Simulation summary

Crystal & Symmetry & Case & Functional & Remark & Result \\
\hline
alpha-Al2O3 & No. 167 & H–Zn defect pair (H_i–Zn_Al), charge +1, spin 1/2, about C1 symmetry, nucleus: H with 1 O at 0.99 Å, part of the defect, 2.52 Å from the atom with the most spin & PBEsol on HSE06 geometries & - & ¹H Fermi contact coupling 0.26 MHz; ¹H anisotropic hyperfine constant b (A∥ = a + 2b) 2.19 MHz; net unpaired spin inside the atomic Voronoi polyhedron 0.000 electrons \\
diamond-cubic Ge & Fd-3m & Sn on Ge's site next to interstitial H, at the measured lattice, charge 0, spin 1/2, about C3v symmetry, nucleus: H with 1 Ge at 1.64 Å, part of the defect, 4.48 Å from the atom with the most spin & HSE06 hybrid DFT & this charge is never the stable one; sensitive to the k-mesh & ¹H Fermi contact coupling 305 MHz; ¹H anisotropic hyperfine constant b (A∥ = a + 2b) -0.36 MHz; net unpaired spin inside the atomic Voronoi polyhedron 0.151 electrons; s contribution to the site's PAW-sphere spin magnetisation 0.080 electrons \\
h-BN & - & H–Mg defect pair (H_i–Mg_B), at the measured lattice, charge -1, spin 1/2, about Cs symmetry, nucleus: H with 1 N at 1.02 Å and 1 Mg at 2.07 Å, part of the defect, 4.12 Å from the atom with the most spin & DD-PBE0 on HSE06 geometries & this charge is never the stable one & ¹H Fermi contact coupling -2.04 MHz; ¹H anisotropic hyperfine constant b (A∥ = a + 2b) 2.25 MHz; net unpaired spin inside the atomic Voronoi polyhedron 0.003 electrons \\
HfZrO4 & Pc & Ga on Hf's site next to interstitial H, polar orthorhombic phase, Hf and Zr in alternate (001) planes, charge -1, spin 1/2, about C1 symmetry, nucleus: H with 1 O at 1.02 Å, 1 Ga at 1.90 Å and 1 Hf at 2.56 Å, part of the defect, 1.9 Å from the atom with the most spin & PBEsol on HSE06 geometries & this charge is never the stable one & ¹H Fermi contact coupling 55.0 MHz; ¹H anisotropic hyperfine constant b (A∥ = a + 2b) 25.3 MHz; net unpaired spin inside the atomic Voronoi polyhedron 0.205 electrons \\
cubic Y2O3 & Ia-3 & interstitial H next to interstitial H, charge -1, spin 1/2, about C3 symmetry, nucleus: H with 6 O at 2.40 to 2.54 Å and 4 Y at 2.45 to 2.49 Å, part of the defect and with the most spin & r2SCAN on HSE06 geometries & this charge is never the stable one & ¹H Fermi contact coupling 1111 MHz; ¹H anisotropic hyperfine constant b (A∥ = a + 2b) 0.92 MHz; net unpaired spin inside the atomic Voronoi polyhedron 0.588 electrons \\
diamond cubic Si & No. 227 & H–Ag defect pair (H_i–Ag_Si), charge 0, spin 1, about C3v symmetry, nucleus: H with 1 Si at 1.49 Å and 1 Ag at 1.96 Å, part of the defect, 3.16 Å from the atom with the most spin & HSE06 hybrid DFT & not fully relaxed & ¹H Fermi contact coupling 0.13 MHz; ¹H anisotropic hyperfine constant b (A∥ = a + 2b) 0.58 MHz; net unpaired spin inside the atomic Voronoi polyhedron 0.042 electrons \\
A-type La2O3 & - & H–Y defect pair (H_i–Y_La), charge 0, spin 1/2, about Cs symmetry, nucleus: H with 6 O at 2.45 to 2.56 Å and 6 La at 2.72 to 2.77 Å, part of the defect and with the most spin & DD-PBE0 on HSE06 geometries & this charge is never the stable one & ¹H Fermi contact coupling 1138 MHz; ¹H anisotropic hyperfine constant b (A∥ = a + 2b) 2.35 MHz; net unpaired spin inside the atomic Voronoi polyhedron 0.643 electrons \\
wurtzite AlN & - & H–Hf defect pair (H_i–Hf_Al), charge +1, spin 1/2, about Cs symmetry, nucleus: H with 2 Al at 2.00 to 2.01 Å, 4 N at 2.04 to 2.29 Å and 1 Hf at 2.08 Å, part of the defect and with the most spin & HSE06 hybrid DFT & this charge is never the stable one & ¹H Fermi contact coupling 1033 MHz; ¹H anisotropic hyperfine constant b (A∥ = a + 2b) 3.99 MHz; net unpaired spin inside the atomic Voronoi polyhedron 0.504 electrons; s contribution to the site's PAW-sphere spin magnetisation 0.271 electrons; spin-up minus spin-down p occupation in the atom's PAW sphere 0.003 electrons \\
monoclinic HfO2 & - & H–Nb defect pair (H_i–Nb_Hf), charge -1, spin 1/2, about C1 symmetry, nucleus: H with 1 Nb at 1.76 Å and 1 Hf at 2.26 Å, part of the defect, 1.76 Å from the atom with the most spin & HSE06 hybrid DFT & - & ¹H Fermi contact coupling -43.4 MHz; ¹H anisotropic hyperfine constant b (A∥ = a + 2b) 9.17 MHz; net unpaired spin inside the atomic Voronoi polyhedron -0.005 electrons; s contribution to the site's PAW-sphere spin magnetisation -0.011 electrons \\
α-quartz GeO2 & P3121 & Hf on Ge's site next to interstitial H, charge 0, spin 1/2, about C1 symmetry, nucleus: H with 1 O at 0.98 Å, part of the defect, 2.73 Å from the atom with the most spin & DD-PBE0 on HSE06 geometries & this charge is never the stable one & ¹H Fermi contact coupling 16.3 MHz; ¹H anisotropic hyperfine constant b (A∥ = a + 2b) 8.50 MHz; net unpaired spin inside the atomic Voronoi polyhedron 0.016 electrons \\